First-principles data

Within DFT (PBEsol), Hg2GeSiAs4 (P1) is found to have an enthalpy of formation of 0.10 eV atom⁻¹.